compound	system	method	remark	surface stress along the cell's 5.43 Å edge (positive if tensile) [N/m]	surface stress perpendicular to the cell's 5.43 Å edge (positive if tensile) [N/m]	magnitude of the shear surface stress along the cell's 5.43 Å edge [N/m]
a free-standing (110) film of 8 cation layers cut from cubic (fluorite, Fm-3m) CeO2	with 2 NH3 taken up on each face per 42 Å² cell	r2SCAN+rVV10	not checked against measurements	-0.32	2.37	0.00